DFT results

Crystal; Space group; Case; Functional; Average volume per atom [Å^3/atom]
Cu7Ni; Cmmm, #65; pressurized to 12 GPa; GFN1-xTB (tight binding); 12.0